{"compound": "tetragonal Al7 F1 O16 Sr6", "space_group": "I-42d", "system": "Fe replacing Al, atomic position 16e: 0.02, 0.73, 0.39", "method": "r²SCAN with HSE06 band edges", "ε(2+/+) − E_v [eV]": 0.48, "E_c − ε(0/-) [eV]": 0.52}
{"compound": "TlAuZrTe3", "space_group": "P21/m", "system": "197Au Mössbauer spectrum", "method": "r²SCAN+rVV10", "quadrupole splitting ΔE_Q of Au [mm/s]": 0.45, "electric field gradient V_zz at Au [×10²¹ V/m²]": 3.98, "asymmetry parameter of the electric field gradient at Au": 0.59}
{"compound": "monoclinic Ba1 O9 Te1 W2", "space_group": "P21", "system": "W-on-Te antisite defect", "method": "r²SCAN with HSE06 band edges", "ε(-/2-) − E_v [eV]": 4.06, "E_c − ε(-/2-) [eV]": 0.55}
{"compound": "tetragonal scandium magnesium manganese carbide Sc2MgMnC", "space_group": "P4/mmm", "method": "r²SCAN + spin-orbit coupling", "orbital moment per Mn atom (M ∥ c) [Bohr magnetons]": 0.018, "m_L(Mn) with spins along the a direction [Bohr magnetons]": 0.004}
{"compound": "tetragonal barium strontium copper oxide BaSrCu2O4", "space_group": "P4/mmm", "method": "DFT-r2SCAN", "Néel point [K]": 155, "T_MFA [K]": 310, "minimum spin-wave velocity [km s⁻¹]": 21}
{"compound": "ZnMnIn2O6", "space_group": "R3", "method": "r²SCAN + spin-orbit coupling", "orbital moment per Mn atom (M ∥ c) [Bohr magnetons]": -0.015, "m_L(Mn) with spins along the a direction [Bohr magnetons]": -0.015}
{"compound": "K2NiF4-type barium orthostannate", "system": "interstitial Sn", "method": "r²SCAN with HSE06 band edges", "E_c − ε(-/2-) [eV]": 0.39}
{"compound": "monoclinic niobium triiodide", "space_group": "C2/c", "method": "r²SCAN+rVV10", "spacing between the uppermost valence band and the next one of like spin [eV]": 0.00}
{"compound": "Mn2IrTe6", "space_group": "P-31m", "method": "r²SCAN + spin-orbit coupling", "magnetic anisotropy constant K [MJ/m³]": 1.93, "magnetocrystalline anisotropy (MCA) [meV per magnetic atom]": 1.4}
{"compound": "tetragonal Hf-Fe-Co compound Hf4FeCo", "space_group": "I422", "method": "r²SCAN + spin-orbit coupling", "Hf orbital moment for magnetization along [110] [Bohr magnetons]": -0.007, "Fe orbital moment for magnetization along [110] [Bohr magnetons]": 0.014, "Co orbital moment for magnetization along [110] [Bohr magnetons]": 0.036, "Hf orbital moment for magnetization along [1 −1 0] [Bohr magnetons]": -0.007, "Fe orbital moment for magnetization along [1 −1 0] [Bohr magnetons]": 0.017, "Co orbital moment for magnetization along [1 −1 0] [Bohr magnetons]": 0.039}
{"compound": "orthorhombic Sr-Pd-Au compound SrPdAu", "space_group": "Imma", "system": "197Au Mössbauer spectrum", "method": "DFT-r2SCAN", "quadrupole splitting ΔE_Q of Au [mm/s]": -3.16, "electric field gradient V_zz at Au [×10²¹ V/m²]": -29.8, "asymmetry parameter of the electric field gradient at Au": 0.05}
{"compound": "CrNi12Si3", "space_group": "P4/mmm", "method": "r²SCAN + spin-orbit coupling", "orbital moment per Cr atom (M ∥ c) [Bohr magnetons]": -0.007, "m_L(Cr) with spins along the a direction [Bohr magnetons]": 0.001}
{"compound": "tetragonal Ti-Au-In compound Ti12AuIn3", "space_group": "P4/mmm", "system": "197Au Mössbauer spectrum", "method": "DFT-r2SCAN", "quadrupole splitting ΔE_Q of Au [mm/s]": 0.25, "electric field gradient V_zz at Au [×10²¹ V/m²]": 2.34, "asymmetry parameter of the electric field gradient at Au": 0.00}
{"compound": "orthorhombic iron cobalt silicide Fe14CoSi", "space_group": "Cmmm", "method": "r²SCAN + spin-orbit coupling", "magnetic anisotropy constant K [MJ/m³]": 0.29, "magnetocrystalline anisotropy (MCA) [meV per magnetic atom]": 0.022, "magnetocrystalline anisotropy field μ₀H_A [T]": 0.30, "magnetic hardness parameter κ": 0.25, "theoretical limit of the magnetic energy product (BH)_max [kJ/m³]": 500}
{"compound": "tetragonal manganese nickel rhodium germanide MnNiRhGe", "space_group": "I-4m2", "method": "DFT-r2SCAN", "Ranganathan–Ostoja-Starzewski anisotropy index": 2.5}
{"compound": "amorphous NiN (atomic ratio Ni:N = 85:15)", "method": "DFT-r2SCAN", "remark": "a learned potential made the glass", "⟨CN⟩": 11.096, "average distance between bonded atoms [angstrom]": 2.429}